Computed values

* WC-type TaC(11-20) surface [P-6m2, no. 187], slab thickness = 9.1 Å: PBEsol N(E) within ~0.2 eV of E_F 0.557 states/eV per atom
* CoCuSi2 [Pmn21], (010) surface, 15.5 Å film: PBEsol N(E) within ~0.2 eV of E_F 0.406 states/eV per atom
* WMo2Si6, (001) film, about 10 Å thick ({100} on the underlying tetragonal axes), with Ti for the outermost Mo: AM05 N(E) within ~0.2 eV of E_F 0.575 states/eV per atom, spin polarization near E_F 10.42 %, largest single-site spin moment (m_max) 0.264 μ_B
* CaPd2P2(100) surface [I4/mmm, no. 139], slab thickness = 8.2 Å: PBEsol (remark: doubtful) N(E) within ~0.2 eV of E_F 0.369 states/eV per atom
* TiAl4, (100) slab, roughly 11 Å in thickness, a {210} face of the cubic parent, outermost aluminum substituted with silver: PBEsol N(E) within ~0.2 eV of E_F 0.590 states/eV per atom
* Zr2VN3(10-10) surface [P-3m1, no. 164], slab thickness = 8.1 Å: PBE (remark: doubtful) N(E) within ~0.2 eV of E_F 0.485 states/eV per atom
* AuCu3-type LaBi3(111) surface, slab thickness = 5.8 Å: vdW-DF2 N(E) within ~0.2 eV of E_F 1.041 states/eV per atom
* hcp Y(0001) surface [P63/mmc, no. 194], slab thickness = 16.7 Å: LDA N(E) within ~0.2 eV of E_F 2.101 states/eV per atom
* NbSn2S4Se2 [Cm, no. 8], 2D slab, 1-layer: r²SCAN N(E) within ~0.2 eV of E_F 0.207 states/eV per atom
* CsCl-type RuSi [Pm-3m], (110) surface, 4.1 Å film: PBEsol N(E) within ~0.2 eV of E_F 0.806 states/eV per atom
* 1H-CaAlSi [P-6m2], (11-20) surface, 8.4 Å film: r²SCAN N(E) within ~0.2 eV of E_F 0.475 states/eV per atom
* TaWMo2(110) surface [Fm-3m, no. 225], slab thickness = 9.0 Å: optB88-vdW (remark: doubtful) N(E) within ~0.2 eV of E_F 0.698 states/eV per atom
* hcp Ag [P63/mmc], (0001) surface, 7.1 Å film: LDA (remark: doubtful) N(E) within ~0.2 eV of E_F 0.301 states/eV per atom
* ThAg2 [P6/mmm], (11-20) surface, 7.2 Å film: r²SCAN N(E) within ~0.2 eV of E_F 1.083 states/eV per atom
* FeCo2Ni2 [C2/m, no. 12]: PBEsol N(E) within ~0.2 eV of E_F 1.039 states/eV per atom, spin polarization near E_F -67.68 %, largest single-site spin moment (m_max) 2.505 μ_B
* NbWTe4 [Cm], sheet, 2 layers: rev-vdW-DF2 N(E) within ~0.2 eV of E_F 0.531 states/eV per atom